Computed values

Task: estimate the DFT-r2SCAN result for tetragonal NaPd₂Ge₂ (space group #139).
Answer: calculated E_g 0.00 eV

Task: estimate the DFT-HSE06 result for BaSn2O3 (space group Imma).
Answer: calculated E_g 1.27 eV

Task: estimate the DFT-HSE06 result for Ni3Mn(PO4)4 (space group Pm).
Answer: calculated E_g 0.66 eV

Q: What does DFT-r2SCAN give for Hf5Rh3 (space group P4/mmm)?
A: The calculated E_g is 0.00 eV.